Relaxed structures from a DFT study of interstitial O near the interface of amorphous SiO2 on amorphous InGaZnO4 (model 2)

They can include metastable forms and reference structures, such as a clean host or a free molecule. Learned potentials proposed many of the starting structures, and made any amorphous part.

A periodic cell (Ga20In20O151Si35Zn20, charge +2), relaxed in r2SCAN:
246
Lattice="11 0 0 0 11 0 0 0 26.7144" pbc="T T T"
O 4.791 3.276 0.011
In 0.014 9.061 0.109
O 7.014 1.542 0.246
O 3.492 9.074 0.185
Zn 9.049 1.204 0.28
In 8.519 5.986 0.275
O 7.3 4.06 0.549
Zn 10.717 3.581 0.614
O 6.668 6.928 0.725
O 6.866 9.535 0.85
Zn 5.914 0.21 0.972
Ga 2.556 10.543 1.142
O 9.745 10.565 1.056
Zn 2.65 7.578 1.264
O 9.678 7.794 1.288
Zn 2.36 2.568 1.721
O 3.937 6.243 1.695
O 4.256 0.061 1.805
O 9.569 2.454 1.844
O 1.419 9.21 1.849
O 1.03 4.092 2.015
O 1.651 0.865 2.228
O 9.134 5.34 2.195
In 8.45 9.258 2.306
Zn 10.587 0.746 2.481
Zn 10.687 6.64 2.47
In 7.887 3.456 2.595
In 5.704 6.645 2.596
O 3.512 3.321 3.004
O 1.49 6.872 2.956
In 2.809 5.244 3.187
O 6.618 2.02 3.408
O 7.462 7.64 3.446
Ga 4.591 10.266 3.468
O 6.749 5.072 3.649
O 8.969 10.85 3.574
Ga 1.638 8.62 3.673
O 3.541 8.771 3.709
O 6.405 10.191 3.737
In 0.026 3.613 3.766
Ga 8.477 5.981 3.916
Zn 4.818 2.4 4.028
Zn 1.937 0.883 4.326
O 0.144 1.643 4.269
O 9.137 4.076 4.448
O 4.428 6.248 4.413
O 3.891 0.617 4.518
Ga 7.353 0.684 4.475
O 10.043 6.787 4.476
O 0.899 10.037 4.651
O 1.519 4.657 5.064
Zn 6.906 8.668 5.122
Zn 10.095 0.054 5.179
Ga 5.717 5.139 5.338
Ga 3.724 7.709 5.451
O 4.567 3.633 5.619
O 1.8 7.792 5.553
O 8.677 1.322 5.697
O 5.054 9.002 5.947
Ga 2.748 3.637 6.109
O 6.664 6.731 6.101
O 8.352 9.559 6.078
O 6.227 0.95 6.218
O 2.311 1.824 6.217
In 0.241 6.331 6.151
In 9.048 3.272 6.448
O 7.038 4.224 6.402
In 4.358 0.028 6.518
Ga 1.099 9.473 6.49
O 10.985 10.979 6.94
O 3.995 6.655 7.016
O 9.542 5.322 7.129
Zn 6.136 2.695 7.242
Zn 7.893 0.39 7.333
Ga 7.733 5.797 7.322
O 2.708 9.894 7.257
Ga 0.883 1.506 7.402
O 10.874 8.317 7.448
O 10.876 3.031 7.465
Zn 5.58 7.732 7.488
Ga 9.05 8.824 7.585
O 2.79 4.103 7.88
O 7.993 2.28 8.136
O 1.073 6.085 8.183
Ga 2.974 5.956 8.352
O 8.181 7.402 8.362
O 4.438 0.634 8.565
Zn 3.37 2.502 8.836
Zn 0.077 4.477 8.765
O 8.371 10.12 8.774
O 5.378 3.07 8.974
O 5.419 8.766 9.015
O 1.703 1.442 9.053
O 7.182 5.229 9.054
Ga 0.662 7.811 9.234
In 3.535 9.714 9.174
O 2.576 7.744 9.524
Ga 8.59 2.681 9.827
O 4.158 5.742 9.797
Ga 8.708 6.148 9.816
Ga 5.651 4.65 9.919
O 0.493 9.572 10.017
Zn 9.808 10.556 10.046
O 9.97 1.493 10.098
O 9.471 4.362 10.166
O 10.322 7.051 10.223
In 7.008 8.905 10.31
In 5.27 1.317 10.446
Ga 0.696 1.977 10.48
O 3.694 2.654 10.805
O 1.032 3.815 10.756
O 3.487 10.609 11.043
O 7.332 2.119 11.087
Ga 3.697 7.071 11.118
O 7.876 7.092 11.175
O 6.075 10.591 11.294
O 8.705 9.714 11.514
Ga 2.722 3.928 11.621
O 5.903 4.717 11.738
In 1.56 10.11 11.722
O 5.308 7.855 11.829
Zn 10.553 4.63 11.919
O 0.905 1.099 12.059
O 2.97 5.683 12.216
In 9.643 7.937 12.25
O 2.708 8.264 12.246
In 7.571 0.349 12.477
Zn 6.93 3.37 12.67
O 10.803 6.291 12.788
In 6.684 6.386 12.772
In 4.382 9.624 12.751
Zn 1.471 7.056 13.177
O 0.315 9.034 13.274
O 2.581 3.397 13.376
O 6.136 1.834 13.455
O 8.091 4.719 13.505
O 10.351 3.464 13.59
O 8.995 0.697 13.808
O 8.174 7.538 13.819
O 2.443 10.481 13.765
In 0.944 2.077 13.866
O 5.619 10.473 14.144
In 3.443 5.056 14.251
O 5.259 6.207 14.38
Si 1.143 9.842 14.46
Si 9.177 4.085 14.567
Si 5.59 0.985 14.739
O 0.174 0.064 14.949
O 2.159 6.505 15.056
Si 9.532 10.953 15.107
O 4.138 1.516 15.234
Si 8.165 8.081 15.346
O 8.993 9.455 15.286
O 8.308 2.989 15.384
O 4.017 8.237 15.57
O 1.624 2.474 15.7
O 9.838 5.005 15.748
Si 5.287 7.231 15.677
O 1.431 8.914 15.736
O 6.59 8.144 15.752
O 6.602 1.119 16.005
Si 2.519 7.767 16.038
Si 3.143 2.406 16.131
O 3.839 3.985 16.129
Si 7.993 1.817 16.448
O 9.194 0.745 16.457
O 8.831 7.21 16.51
O 5.068 6.222 16.925
Si 9.384 5.816 17.089
Si 4.651 4.734 17.388
O 2.555 7.53 17.618
O 3.133 1.964 17.668
O 5.934 3.854 17.706
O 8.241 5.027 17.919
O 7.987 2.374 17.954
O 10.536 6.176 18.168
O 0.72 0.807 18.431
Si 7.377 3.772 18.443
O 3.689 4.797 18.656
Si 1.998 1.79 18.801
Si 2.575 7.931 19.19
O 1.382 3.202 19.286
O 9.84 9.808 19.3
O 2.992 9.464 19.475
Si 10.843 0.075 19.597
Si 10.846 6.568 19.72
O 1.123 7.551 19.761
O 2.882 1.098 19.971
O 7.236 3.713 20.038
O 3.65 7.042 19.982
Si 3.809 5.455 20.142
O 9.926 1.156 20.41
O 0.124 5.178 20.527
O 9.686 7.449 20.459
Si 2.556 10.622 20.535
Si 9.283 9.01 20.642
O 0.958 10.518 20.648
Si 1.255 4.02 20.677
O 5.263 5.263 20.758
O 2.662 4.755 21.028
O 7.692 9.063 21.029
Si 6.501 4.407 21.291
Si 9.403 0.603 21.849
O 0.982 2.923 21.839
O 9.821 9.987 21.89
O 7.78 0.555 21.977
O 7.564 5.4 21.967
O 3.198 10.535 21.991
O 5.917 3.31 22.317
Si 7.23 10.034 22.274
O 5.641 9.908 22.387
O 10.053 1.528 23.002
Si 4.385 10.667 23.05
Si 0.459 2.31 23.226
Si 8.258 5.931 23.307
O 8.887 7.421 23.348
O 4.886 1.155 23.43
O 9.614 5.022 23.379
Si 5.329 2.68 23.659
O 7.816 9.713 23.773
O 1.404 1.282 24.081
O 3.979 3.421 24.235
O 6.659 6.251 24.197
O 0.429 3.519 24.296
O 0.911 6.055 24.317
Si 8.871 8.661 24.394
O 3.832 9.991 24.409
Si 10.742 4.947 24.503
O 6.48 2.877 24.809
O 3.195 7.404 24.835
O 7.636 5.469 24.873
O 10.271 9.193 24.917
Si 2.039 6.42 25.417
Si 3.959 8.728 25.391
O 5.553 8.438 25.473
Si 1.228 1.322 25.7
Si 3.487 3.588 25.76
O 8.13 8.032 25.754
O 2.739 5.009 25.944
O 10.137 4.978 26.047
O 10.81 1.878 26.265
O 2.415 2.407 26.306
O 1.531 10.859 26.32
Si 6.4 2.997 26.428
Si 6.72 8.282 26.533
O 1.28 7.188 26.628

A periodic cell (Ga20In20O151Si35Zn20, charge +2), relaxed in r2SCAN:
246
Lattice="11 0 0 0 11 0 0 0 26.7144" pbc="T T T"
O 4.791 3.276 0.011
In 0.013 9.062 0.108
O 7.013 1.542 0.246
O 3.491 9.073 0.184
Zn 9.048 1.204 0.28
In 8.519 5.986 0.276
O 7.3 4.06 0.55
Zn 10.717 3.581 0.615
O 6.668 6.928 0.724
O 6.866 9.535 0.849
Zn 5.912 0.21 0.97
Ga 2.555 10.542 1.142
O 9.744 10.565 1.055
Zn 2.649 7.578 1.263
O 9.678 7.794 1.288
Zn 2.36 2.568 1.722
O 3.937 6.243 1.695
O 4.256 0.061 1.804
O 9.569 2.454 1.844
O 1.418 9.209 1.848
O 1.03 4.092 2.015
O 1.65 0.865 2.228
O 9.135 5.339 2.196
In 8.448 9.259 2.306
Zn 10.586 0.746 2.481
Zn 10.686 6.641 2.471
In 7.886 3.456 2.596
In 5.703 6.645 2.596
O 3.511 3.321 3.006
O 1.49 6.872 2.956
In 2.809 5.245 3.188
O 6.617 2.021 3.408
O 7.462 7.64 3.445
Ga 4.591 10.266 3.467
O 6.748 5.072 3.649
O 8.969 10.85 3.574
Ga 1.637 8.621 3.673
O 3.541 8.771 3.708
O 6.405 10.191 3.736
In 0.025 3.614 3.766
Ga 8.477 5.981 3.917
Zn 4.818 2.4 4.028
Zn 1.937 0.884 4.326
O 0.144 1.644 4.27
O 9.136 4.076 4.449
O 4.428 6.248 4.412
O 3.891 0.617 4.518
Ga 7.353 0.684 4.475
O 10.042 6.788 4.477
O 0.9 10.038 4.651
O 1.518 4.658 5.064
Zn 6.906 8.668 5.122
Zn 10.096 0.055 5.179
Ga 5.717 5.14 5.338
Ga 3.724 7.709 5.451
O 4.567 3.633 5.619
O 1.8 7.792 5.552
O 8.676 1.322 5.698
O 5.054 9.002 5.947
Ga 2.748 3.637 6.109
O 6.664 6.731 6.102
O 8.351 9.559 6.078
O 6.227 0.951 6.218
O 2.311 1.824 6.217
In 0.241 6.331 6.152
In 9.048 3.272 6.448
O 7.038 4.224 6.402
In 4.358 0.029 6.518
Ga 1.1 9.474 6.49
O 10.985 10.979 6.94
O 3.995 6.656 7.016
O 9.542 5.322 7.129
Zn 6.136 2.695 7.242
Zn 7.893 0.389 7.333
Ga 7.733 5.798 7.322
O 2.708 9.894 7.257
Ga 0.883 1.506 7.402
O 10.874 8.317 7.448
O 10.876 3.031 7.466
Zn 5.579 7.733 7.487
Ga 9.05 8.824 7.585
O 2.791 4.104 7.88
O 7.993 2.279 8.136
O 1.073 6.086 8.183
Ga 2.974 5.956 8.352
O 8.182 7.402 8.363
O 4.438 0.635 8.565
Zn 3.37 2.502 8.836
Zn 0.078 4.477 8.765
O 8.371 10.12 8.774
O 5.378 3.07 8.975
O 5.419 8.766 9.014
O 1.703 1.442 9.053
O 7.183 5.229 9.054
Ga 0.663 7.811 9.234
In 3.535 9.714 9.174
O 2.577 7.744 9.524
Ga 8.59 2.681 9.827
O 4.158 5.742 9.797
Ga 8.709 6.148 9.816
Ga 5.651 4.65 9.919
O 0.493 9.572 10.017
Zn 9.809 10.556 10.046
O 9.97 1.493 10.099
O 9.472 4.362 10.166
O 10.323 7.051 10.223
In 7.008 8.905 10.31
In 5.269 1.318 10.446
Ga 0.696 1.977 10.48
O 3.694 2.655 10.805
O 1.032 3.815 10.757
O 3.487 10.609 11.043
O 7.333 2.119 11.088
Ga 3.697 7.071 11.118
O 7.876 7.092 11.175
O 6.075 10.591 11.293
O 8.705 9.714 11.515
Ga 2.722 3.928 11.621
O 5.904 4.718 11.738
In 1.56 10.111 11.722
O 5.308 7.855 11.828
Zn 10.553 4.63 11.92
O 0.905 1.1 12.06
O 2.97 5.684 12.216
In 9.644 7.937 12.25
O 2.709 8.265 12.246
In 7.572 0.349 12.477
Zn 6.93 3.371 12.67
O 10.803 6.291 12.788
In 6.684 6.387 12.772
In 4.382 9.624 12.751
Zn 1.471 7.057 13.177
O 0.315 9.034 13.275
O 2.581 3.398 13.376
O 6.136 1.835 13.454
O 8.091 4.719 13.505
O 10.351 3.464 13.591
O 8.994 0.698 13.808
O 8.175 7.538 13.819
O 2.443 10.482 13.765
In 0.945 2.077 13.867
O 5.619 10.473 14.144
In 3.443 5.058 14.25
O 5.259 6.208 14.379
Si 1.143 9.843 14.461
Si 9.177 4.086 14.568
Si 5.59 0.985 14.739
O 0.174 0.065 14.949
O 2.159 6.506 15.056
Si 9.532 10.953 15.107
O 4.138 1.517 15.234
Si 8.165 8.082 15.346
O 8.995 9.455 15.288
O 8.308 2.99 15.385
O 4.018 8.238 15.57
O 1.625 2.476 15.701
O 9.838 5.006 15.748
Si 5.287 7.233 15.676
O 1.432 8.915 15.737
O 6.59 8.147 15.751
O 6.601 1.121 16.004
Si 2.52 7.768 16.039
Si 3.143 2.407 16.131
O 3.84 3.986 16.129
Si 7.993 1.818 16.448
O 9.193 0.746 16.457
O 8.828 7.209 16.511
O 5.071 6.223 16.924
Si 9.384 5.817 17.09
Si 4.651 4.735 17.388
O 2.558 7.531 17.618
O 3.133 1.966 17.668
O 5.933 3.855 17.71
O 8.242 5.026 17.921
O 7.986 2.374 17.954
O 10.536 6.177 18.167
O 0.72 0.808 18.43
Si 7.377 3.772 18.445
O 3.686 4.801 18.654
Si 1.997 1.791 18.8
Si 2.575 7.933 19.19
O 1.381 3.204 19.285
O 9.839 9.809 19.299
O 2.994 9.466 19.476
Si 10.842 0.076 19.596
Si 10.847 6.57 19.719
O 1.122 7.555 19.759
O 2.881 1.1 19.971
O 7.238 3.712 20.04
O 3.648 7.043 19.986
Si 3.809 5.456 20.141
O 9.926 1.157 20.41
O 0.126 5.181 20.526
O 9.686 7.45 20.459
Si 2.556 10.624 20.535
Si 9.283 9.011 20.641
O 0.958 10.519 20.647
Si 1.256 4.021 20.677
O 5.264 5.263 20.753
O 2.664 4.753 21.028
O 7.692 9.064 21.028
Si 6.5 4.406 21.291
Si 9.403 0.604 21.849
O 0.981 2.924 21.839
O 9.821 9.988 21.889
O 7.779 0.556 21.977
O 7.562 5.399 21.968
O 3.198 10.539 21.99
O 5.914 3.311 22.317
Si 7.23 10.035 22.273
O 5.64 9.908 22.387
O 10.053 1.528 23.002
Si 4.385 10.667 23.05
Si 0.459 2.311 23.225
Si 8.257 5.931 23.308
O 8.885 7.422 23.348
O 4.887 1.155 23.432
O 9.613 5.022 23.38
Si 5.328 2.68 23.66
O 7.816 9.714 23.772
O 1.404 1.283 24.08
O 3.978 3.421 24.235
O 6.656 6.252 24.199
O 0.428 3.519 24.296
O 0.91 6.055 24.317
Si 8.87 8.662 24.394
O 3.83 9.989 24.408
Si 10.742 4.947 24.503
O 6.479 2.878 24.809
O 3.195 7.402 24.835
O 7.634 5.471 24.872
O 10.271 9.193 24.916
Si 2.039 6.42 25.417
Si 3.959 8.727 25.39
O 5.553 8.44 25.472
Si 1.228 1.322 25.7
Si 3.486 3.588 25.761
O 8.13 8.032 25.753
O 2.738 5.008 25.945
O 10.137 4.978 26.047
O 10.809 1.878 26.265
O 2.414 2.407 26.307
O 1.531 10.859 26.319
Si 6.399 2.998 26.428
Si 6.72 8.282 26.532
O 1.28 7.189 26.627

A periodic cell (Ga20In20O151Si35Zn20, charge +2, net moment 2 μB), relaxed in r2SCAN:
246
Lattice="11 0 0 0 11 0 0 0 26.7144" pbc="T T T"
In 0.014 9.063 0.111
O 3.515 9.059 0.165
Zn 9.049 1.194 0.283
O 7.014 1.553 0.251
In 8.524 5.984 0.294
O 7.321 4.077 0.503
Zn 10.72 3.564 0.634
O 6.689 6.931 0.74
O 6.857 9.539 0.807
Zn 5.913 0.219 0.971
O 9.74 10.554 1.046
Ga 2.562 10.534 1.132
Zn 2.655 7.566 1.249
O 9.671 7.786 1.278
Zn 2.37 2.566 1.731
O 3.946 6.239 1.693
O 4.258 0.051 1.796
O 9.556 2.445 1.829
O 1.429 9.197 1.833
O 1.031 4.086 2.018
O 1.657 0.861 2.203
O 9.137 5.333 2.203
In 8.44 9.271 2.299
Zn 10.604 0.751 2.467
Zn 10.684 6.649 2.481
In 7.893 3.458 2.596
In 5.702 6.652 2.608
O 3.525 3.329 3.005
O 1.491 6.867 2.957
In 2.818 5.248 3.192
O 6.625 2.023 3.406
O 7.467 7.644 3.445
Ga 4.592 10.266 3.464
O 6.752 5.072 3.648
O 8.956 10.854 3.58
Ga 1.646 8.617 3.664
O 3.547 8.767 3.704
O 6.408 10.189 3.714
In 0.042 3.623 3.786
Ga 8.478 5.98 3.926
Zn 4.826 2.402 4.03
Zn 1.942 0.875 4.307
O 0.155 1.652 4.263
O 4.432 6.251 4.418
O 3.897 0.621 4.509
Ga 7.361 0.678 4.469
O 9.143 4.075 4.451
O 10.044 6.786 4.481
O 0.905 10.035 4.639
O 1.531 4.659 5.074
Zn 6.908 8.675 5.121
Zn 10.115 0.082 5.158
Ga 5.723 5.142 5.343
Ga 3.728 7.715 5.457
O 4.579 3.632 5.626
O 1.805 7.795 5.552
O 8.684 1.325 5.705
O 5.056 9.011 5.943
Ga 2.758 3.633 6.119
O 6.669 6.731 6.101
O 8.329 9.568 6.099
O 6.231 0.951 6.208
O 2.336 1.819 6.238
In 0.247 6.34 6.158
O 7.047 4.225 6.404
In 4.349 0.044 6.513
In 9.054 3.276 6.453
Ga 1.101 9.48 6.484
O 10.99 10.982 6.931
O 4.005 6.666 7.022
O 9.549 5.324 7.133
Zn 6.136 2.692 7.232
Zn 7.896 0.376 7.326
Ga 7.736 5.799 7.327
O 2.71 9.895 7.256
Ga 0.893 1.502 7.406
O 10.876 8.32 7.445
O 10.883 3.029 7.468
Zn 5.59 7.748 7.488
Ga 9.051 8.826 7.59
O 2.809 4.109 7.888
O 7.985 2.275 8.138
O 1.083 6.09 8.184
Ga 2.985 5.961 8.356
O 8.18 7.403 8.362
O 4.443 0.642 8.565
Zn 3.374 2.498 8.834
Zn 0.081 4.484 8.763
O 8.38 10.12 8.786
O 5.395 3.071 8.976
O 5.428 8.776 9.02
O 1.706 1.445 9.063
O 7.191 5.225 9.06
Ga 0.669 7.817 9.235
In 3.54 9.719 9.174
O 2.585 7.749 9.53
Ga 8.592 2.687 9.83
O 4.167 5.747 9.803
Ga 8.718 6.154 9.816
Ga 5.658 4.654 9.927
O 0.51 9.58 10.016
O 9.971 1.497 10.1
Zn 9.822 10.557 10.051
O 9.481 4.366 10.165
O 10.329 7.058 10.219
In 7.02 8.912 10.316
In 5.274 1.308 10.45
Ga 0.694 1.987 10.483
O 3.721 2.679 10.796
O 1.041 3.822 10.761
O 3.503 10.622 11.044
O 7.335 2.124 11.091
Ga 3.704 7.081 11.123
O 7.885 7.097 11.177
O 6.09 10.593 11.31
O 8.72 9.72 11.524
Ga 2.731 3.939 11.618
O 5.906 4.724 11.747
In 1.574 10.119 11.726
O 5.317 7.861 11.834
Zn 10.567 4.657 11.919
O 0.915 1.109 12.061
O 2.976 5.692 12.22
In 9.659 7.935 12.252
O 2.72 8.277 12.256
In 7.597 0.358 12.479
Zn 6.932 3.374 12.674
O 10.802 6.298 12.822
In 6.694 6.395 12.774
In 4.397 9.633 12.755
Zn 1.477 7.059 13.176
O 0.318 9.056 13.276
O 2.603 3.397 13.373
O 6.147 1.834 13.464
O 8.099 4.73 13.498
O 10.358 3.469 13.592
O 9.008 0.737 13.817
O 8.172 7.562 13.822
O 2.448 10.497 13.771
In 0.955 2.088 13.866
In 3.458 5.06 14.249
O 5.634 10.47 14.162
O 5.272 6.211 14.388
Si 1.147 9.854 14.463
Si 9.184 4.098 14.56
Si 5.604 0.984 14.748
O 0.179 0.073 14.967
O 2.178 6.503 15.067
Si 9.536 10.987 15.117
O 4.145 1.501 15.242
Si 8.174 8.107 15.347
O 8.965 9.501 15.29
O 8.3 3.021 15.391
O 4.034 8.238 15.588
O 1.639 2.486 15.701
O 9.846 5.018 15.742
Si 5.3 7.228 15.689
O 1.443 8.916 15.733
O 6.607 8.132 15.785
O 6.607 1.143 16.021
Si 2.53 7.771 16.041
Si 3.156 2.402 16.131
O 3.876 3.97 16.126
O 9.203 0.787 16.469
Si 7.995 1.852 16.46
O 8.89 7.254 16.498
O 5.08 6.213 16.934
Si 9.386 5.838 17.07
Si 4.632 4.737 17.404
O 2.555 7.542 17.624
O 3.136 1.966 17.672
O 5.891 3.872 17.843
O 8.199 5.078 17.87
O 7.982 2.423 17.966
O 10.528 6.154 18.175
O 0.727 0.785 18.422
Si 7.385 3.823 18.468
O 3.596 4.831 18.615
Si 1.995 1.78 18.794
Si 2.567 7.932 19.195
O 1.356 3.184 19.281
O 9.848 9.787 19.292
O 2.986 9.462 19.49
Si 10.845 0.061 19.587
Si 10.841 6.554 19.718
O 1.113 7.54 19.764
O 2.874 1.096 19.976
O 3.634 7.038 20.001
O 7.355 3.82 20.082
Si 3.761 5.445 20.112
O 9.921 1.141 20.395
O 0.101 5.164 20.537
O 9.679 7.43 20.468
Si 2.55 10.621 20.545
Si 9.282 8.998 20.632
Si 1.233 4 20.671
O 5.227 5.199 20.675
O 0.951 10.515 20.654
O 2.636 4.741 21.02
O 7.69 9.051 21.012
Si 6.479 4.435 21.285
Si 9.4 0.591 21.835
O 0.966 2.905 21.834
O 9.813 9.973 21.883
O 7.776 0.548 21.954
O 7.388 5.553 22.034
O 3.184 10.534 22.005
Si 7.224 10.029 22.25
O 5.948 3.314 22.306
O 5.635 9.901 22.346
O 10.047 1.509 22.994
Si 4.396 10.662 23.038
Si 0.455 2.285 23.221
Si 8.331 5.952 23.227
O 8.875 7.444 23.322
O 4.907 1.153 23.393
O 9.578 4.979 23.41
Si 5.346 2.674 23.645
O 7.799 9.711 23.757
O 1.405 1.271 24.076
O 3.993 3.408 24.217
O 0.412 3.502 24.283
O 0.881 6.045 24.307
Si 8.865 8.682 24.394
O 3.89 9.985 24.412
Si 10.741 4.922 24.526
O 6.146 5.585 24.634
O 7.478 5.65 24.716
O 6.499 2.855 24.793
O 3.164 7.411 24.791
O 10.268 9.194 24.91
Si 2.029 6.42 25.396
O 5.553 8.324 25.44
Si 3.971 8.702 25.375
Si 1.239 1.315 25.7
Si 3.496 3.586 25.743
O 8.121 8.014 25.727
O 2.74 5.008 25.904
O 10.118 4.964 26.047
O 10.821 1.873 26.263
O 2.424 2.407 26.289
O 1.544 10.846 26.302
Si 6.407 3.002 26.413
Si 6.714 8.265 26.524
O 1.277 7.18 26.612
O 4.8 3.278 26.708

A periodic cell (Ga20In20O151Si35Zn20), relaxed in r2SCAN:
246
Lattice="11 0 0 0 11 0 0 0 26.7144" pbc="T T T"
In 0.013 9.123 0.104
O 3.516 9.085 0.135
O 7.181 1.805 0.247
Zn 9.111 1.311 0.286
In 8.477 6.031 0.305
Zn 10.775 3.669 0.642
O 7.296 4.217 0.585
O 6.651 7.073 0.798
O 6.846 9.693 0.758
Zn 5.997 0.474 0.859
O 9.77 10.637 1
Ga 2.617 10.576 1.103
Zn 2.643 7.59 1.223
O 9.666 7.875 1.289
O 4.347 0.114 1.704
Zn 2.435 2.604 1.723
O 3.92 6.274 1.702
O 1.468 9.246 1.808
O 9.649 2.552 1.899
O 1.099 4.13 2.026
O 1.715 0.897 2.175
O 9.172 5.407 2.213
In 8.405 9.339 2.273
Zn 10.639 0.76 2.462
In 7.851 3.491 2.514
Zn 10.656 6.754 2.519
In 5.68 6.679 2.625
O 3.601 3.387 2.964
O 1.479 6.918 2.956
In 2.793 5.271 3.191
O 6.635 2.032 3.363
Ga 4.645 10.328 3.383
O 7.464 7.672 3.454
O 8.985 10.875 3.543
Ga 1.705 8.665 3.638
In 10.979 3.618 3.707
O 6.744 5.098 3.654
O 3.607 8.817 3.668
O 6.441 10.218 3.72
Ga 8.473 6.001 3.929
Zn 4.855 2.44 4.027
O 0.206 1.674 4.25
Zn 1.975 0.888 4.279
Ga 7.404 0.718 4.441
O 4.428 6.28 4.428
O 3.926 0.651 4.46
O 9.132 4.126 4.457
O 10.023 6.838 4.517
O 0.975 10.065 4.622
O 1.522 4.662 5.059
Zn 6.913 8.706 5.111
Zn 10.134 0.143 5.15
Ga 5.725 5.16 5.346
Ga 3.75 7.747 5.463
O 1.834 7.814 5.541
O 4.57 3.664 5.609
O 8.674 1.375 5.666
O 5.07 9.03 5.964
Ga 2.755 3.643 6.11
In 0.273 6.345 6.129
O 6.681 6.745 6.112
O 8.322 9.599 6.104
O 6.212 0.982 6.214
O 2.383 1.813 6.262
In 9.059 3.276 6.437
O 7.044 4.243 6.421
In 4.339 0.084 6.487
Ga 1.116 9.498 6.46
O 0.008 10.983 6.932
O 4.013 6.689 7.033
O 9.567 5.326 7.165
O 2.724 9.902 7.247
Zn 7.893 0.403 7.288
Zn 6.168 2.697 7.264
Ga 7.746 5.806 7.331
Ga 0.913 1.498 7.406
O 10.911 3.031 7.44
O 10.89 8.331 7.434
Zn 5.608 7.762 7.489
Ga 9.069 8.848 7.569
O 2.813 4.124 7.879
O 8.053 2.283 8.141
O 1.087 6.106 8.178
Ga 2.992 5.961 8.35
O 8.205 7.425 8.362
O 4.452 0.622 8.569
Zn 0.025 4.514 8.694
Zn 3.361 2.513 8.84
O 8.391 10.135 8.783
O 5.417 3.068 8.999
O 1.693 1.43 9.077
O 7.192 5.263 9.073
O 5.431 8.735 9.06
Ga 0.673 7.822 9.216
In 3.559 9.722 9.159
O 2.588 7.756 9.537
Ga 8.607 2.698 9.823
O 4.167 5.746 9.809
Ga 8.724 6.178 9.815
Ga 5.66 4.648 9.917
O 0.512 9.58 10.016
Zn 9.845 10.577 10.021
O 9.971 1.509 10.17
O 9.488 4.385 10.165
O 10.34 7.072 10.229
In 7.064 8.955 10.277
In 5.285 1.338 10.416
Ga 0.709 1.984 10.502
O 3.691 2.63 10.828
O 1.04 3.808 10.819
O 7.359 2.147 11.111
Ga 3.7 7.077 11.119
O 3.498 10.588 11.052
O 7.886 7.123 11.181
O 6.101 10.617 11.307
O 8.74 9.74 11.522
Ga 2.74 3.903 11.639
In 1.573 10.103 11.727
O 5.907 4.731 11.751
Zn 10.567 4.652 11.917
O 5.296 7.848 11.874
O 0.918 1.092 12.086
O 2.982 5.67 12.225
In 9.659 7.94 12.247
O 2.7 8.255 12.266
In 7.634 0.39 12.443
Zn 6.916 3.378 12.679
In 4.404 9.635 12.742
O 10.765 6.284 12.848
In 6.686 6.408 12.767
Zn 1.47 7.002 13.125
O 0.291 9.061 13.274
O 2.604 3.384 13.409
O 6.174 1.826 13.498
O 8.075 4.721 13.543
O 10.341 3.45 13.62
O 8.155 7.575 13.833
O 2.436 10.473 13.796
O 8.982 0.707 13.866
In 0.956 2.08 13.879
In 3.481 5.035 14.244
O 5.601 10.456 14.192
O 5.282 6.182 14.417
Si 1.129 9.828 14.468
Si 9.171 4.081 14.585
Si 5.611 0.969 14.766
O 0.166 0.038 15.008
O 2.155 6.449 15.024
Si 9.525 10.962 15.158
O 4.156 1.5 15.267
O 8.297 3.011 15.444
Si 8.143 8.094 15.363
O 8.955 9.477 15.36
O 4.001 8.186 15.622
O 1.633 2.442 15.729
Si 5.285 7.2 15.713
O 1.415 8.862 15.726
O 9.838 5 15.769
O 6.574 8.132 15.798
Si 2.488 7.7 16.012
O 6.604 1.122 16.055
Si 3.151 2.379 16.157
O 3.864 3.952 16.162
O 9.196 0.772 16.51
Si 7.986 1.837 16.503
O 8.82 7.209 16.515
O 5.088 6.186 16.966
Si 9.362 5.814 17.09
Si 4.636 4.708 17.432
O 2.476 7.376 17.581
O 3.132 1.927 17.7
O 5.9 3.847 17.865
O 8.21 5.04 17.928
O 7.968 2.396 18.02
O 10.51 6.165 18.175
O 0.688 0.784 18.411
Si 7.377 3.799 18.532
O 3.619 4.777 18.66
Si 1.98 1.736 18.813
Si 2.545 7.842 19.127
O 1.377 3.153 19.304
O 2.93 9.399 19.29
O 9.746 9.803 19.273
Si 10.798 0.035 19.557
Si 10.814 6.532 19.728
O 1.124 7.466 19.78
O 2.825 0.988 19.988
O 3.657 7.019 19.951
O 7.322 3.831 20.145
Si 3.761 5.427 20.145
O 9.952 1.135 20.419
Si 2.5 10.47 20.44
O 0.047 5.122 20.517
O 9.672 7.44 20.464
O 0.904 10.372 20.547
Si 9.249 8.999 20.638
Si 1.208 3.991 20.678
O 5.19 5.165 20.779
O 2.583 4.78 21.028
O 7.666 9.053 21.039
Si 6.435 4.369 21.394
O 0.956 2.897 21.836
Si 9.418 0.585 21.858
O 9.816 9.964 21.877
O 3.134 10.151 21.864
O 7.795 0.552 21.959
O 7.281 5.458 22.234
O 5.899 3.182 22.321
Si 7.221 10.045 22.28
O 5.635 9.959 22.373
Si 4.259 10.592 22.92
O 4.416 1.181 23
O 10.069 1.5 23.015
Si 0.463 2.31 23.246
O 9.558 4.953 23.43
Si 8.229 5.848 23.446
O 8.745 7.365 23.416
Si 5.127 2.508 23.571
O 7.819 9.715 23.762
O 1.429 1.312 24.09
O 3.904 3.456 24.135
O 0.437 3.546 24.277
O 0.854 6.098 24.266
Si 8.84 8.647 24.42
O 3.841 10.007 24.36
Si 10.735 4.956 24.53
O 3.158 7.452 24.748
O 6.083 2.164 24.825
O 7.044 4.18 24.79
O 10.27 9.134 24.887
O 7.479 5.608 24.952
Si 3.963 8.739 25.345
Si 2.003 6.478 25.354
O 5.549 8.386 25.414
Si 1.308 1.389 25.721
Si 3.535 3.687 25.694
O 8.095 8.064 25.778
O 2.704 5.07 25.857
O 10.16 5.027 26.064
Si 6.503 3.215 26.162
O 10.902 1.964 26.294
O 2.518 2.462 26.288
O 1.587 10.904 26.287
Si 6.68 8.369 26.541
O 4.894 3.563 26.579
O 1.27 7.249 26.572
